Calculated properties

1. monoclinic CsFeI<sub>2</sub>Br (space group C2/m, #12): PBEsol+DMFT largest lasting magnetic moment of any d shell in the paramagnetic regime 3.825 Bohr magnetons, maximum equal-time d-shell moment 3.851 Bohr magnetons
2. monoclinic Ti<sub>5</sub>Nb<sub>3</sub>C<sub>2</sub>N<sub>6</sub> (space group Pm, #6), V<sub>Nb</sub><sup>0</sup> (next to 1 C and 5 N), cell size N<sub>atoms</sub> = 32: PBEsol+DMFT largest lasting magnetic moment of any d shell in the paramagnetic regime 0.126 Bohr magnetons, maximum equal-time d-shell moment 1.633 Bohr magnetons
3. Fe15Ni (space group Pm-3m), neutral Fe vacancy (site 1 of 4), 32-atom cell: PBEsol+DMFT largest lasting magnetic moment of any d shell in the paramagnetic regime 2.140 Bohr magnetons, maximum equal-time d-shell moment 2.559 Bohr magnetons
4. orthorhombic TiW<sub>4</sub>CN<sub>4</sub> (space group Amm2, #38): PBEsol+DMFT largest lasting magnetic moment of any d shell in the paramagnetic regime 0.039 Bohr magnetons, maximum equal-time d-shell moment 1.448 Bohr magnetons
5. rhombohedral CuNi<sub>2</sub>TeO<sub>6</sub> (space group R3, #146), Ni<sub>Te</sub><sup>0</sup>, cell size N<sub>atoms</sub> = 40: PBEsol+DMFT largest lasting magnetic moment of any d shell in the paramagnetic regime 1.842 Bohr magnetons, maximum equal-time d-shell moment 1.899 Bohr magnetons
6. rhombohedral GeSb<sub>2</sub>Te<sub>4</sub> (space group R3m, #160), Pd<sub>Sb</sub> (site 2 of 2), 1 out of 8: PBEsol+DMFT largest lasting magnetic moment of any d shell in the paramagnetic regime 0.074 Bohr magnetons, maximum equal-time d-shell moment 0.560 Bohr magnetons
7. monoclinic HfMoSn<sub>2</sub>Se<sub>8</sub> (space group C2/m, #12): PBEsol+DMFT largest lasting magnetic moment of any d shell in the paramagnetic regime 1.288 Bohr magnetons, maximum equal-time d-shell moment 2.144 Bohr magnetons, quasiparticle mass enhancement 1.921
8. CoNi (space group Pnma), (010) surface, 7.9 Å film: PBEsol+DMFT largest lasting magnetic moment of any d shell in the paramagnetic regime 1.368 Bohr magnetons, maximum equal-time d-shell moment 1.790 Bohr magnetons, quasiparticle mass enhancement 3.143